Computed values

* diamond cubic Si (space group Fd-3m, #227), vanadium in an interstitial position, charge +2, spin 3/2, about Td symmetry, nucleus: Si with 4 Si at 2.34 to 2.35 Å, 4.82 Å from the atom with the most spin, mean of 4 alike: DD-PBE0 on HSE06 geometries atomic spin population (Voronoi partitioning) 0.019 electrons
* 4H-SiC, complex of Si-site P and a C interstitial, 4H polytype, charge +1, spin 1, on the hexagonal site of Si, about Cs symmetry, nucleus: Si with 4 C at 1.79 to 1.88 Å, 1.79 Å from the atom with the most spin, mean of 2 alike: DD-PBE0 on HSE06 geometries atomic spin population (Voronoi partitioning) 0.050 electrons